DFT results

Calculations on monoclinic SSe3SnW [No. 6] with DFT-PBEsol (remark: doubtful: it includes the strain energy of another functional's geometry) yield a formation energy of -0.31 eV per atom.